{"compound": "BiCu3O2(SeO3)2I", "space_group": "Pmmn, No. 59", "method": "r²SCAN+rVV10", "exfoliation energy [meV/Å²]": 40.6, "exfoliation energy [meV/atom]": 84, "layer ionisation energy [eV]": 4.97}
{"compound": "NiTeS", "space_group": "P3m1, No. 156", "method": "r²SCAN+rVV10", "exfoliation energy [meV/Å²]": 44.7, "exfoliation energy [meV/atom]": 168, "layer states at Fermi level [per eV per atom]": 0.56, "layer step in vacuum level [eV]": 1.60, "layer thickness between outermost nuclei [Å]": 2.62}
{"compound": "Ta2PtSe6", "space_group": "C2/m, No. 12", "method": "r²SCAN+rVV10", "exfoliation energy [meV/Å²]": 23.6, "exfoliation energy [meV/atom]": 87, "layer states at Fermi level [per eV per atom]": 0.28, "layer band overlap [eV]": 0.66, "layer work function [eV]": 5.29}
{"compound": "InGaF4", "space_group": "C2/c, No. 15", "method": "r²SCAN+rVV10", "exfoliation energy [meV/Å²]": 7.1, "exfoliation energy [meV/atom]": 22, "exfoliation energy from a better stacking [meV/Å²]": 11.4, "layer ionisation energy [eV]": 6.36, "layer electron affinity [eV]": 2.48}
{"compound": "TiNbS4", "space_group": "C2/m, No. 12", "method": "r²SCAN+rVV10", "exfoliation energy [meV/Å²]": 22.8, "exfoliation energy [meV/atom]": 76, "layer states at Fermi level [per eV per atom]": 0.37, "layer work function [eV]": 5.60, "layer thickness between outermost nuclei [Å]": 2.98}
{"compound": "Pd2SbTe2", "space_group": "P6_3/mmc, No. 194", "method": "r²SCAN+rVV10", "exfoliation energy [meV/Å²]": 38.7, "exfoliation energy [meV/atom]": 112, "layer states at Fermi level [per eV per atom]": 0.48, "layer work function [eV]": 4.99, "layer thickness between outermost nuclei [Å]": 5.45}
{"compound": "Tl2GeO3", "space_group": "Cmc21", "method": "r²SCAN+rVV10", "exfoliation energy [meV/Å²]": 24.5, "exfoliation energy [meV/atom]": 55, "layer ionisation energy [eV]": 5.51, "layer electron affinity [eV]": 2.38}
{"compound": "YCrI6", "space_group": "C2, No. 5", "method": "r²SCAN+U+rVV10", "exfoliation energy [meV/Å²]": 12.1, "exfoliation energy [meV/atom]": 68, "exfoliation energy from a better stacking [meV/Å²]": 12.3}